{"formula": "Y-substituted polar orthorhombic HfO2 with Y on 12.5% of cation sites and 3.12% of the O sites vacant to compensate it", "case": "(111) film, in-plane biaxial strain -2%, a single quasi-random Hf28Y4O62 configuration", "xc": "r2SCAN+rVV10", "mean Z* of Y [e]": 3.94, "mean Z* of Hf [e]": 5.13, "mean Z* of O [e]": -2.57}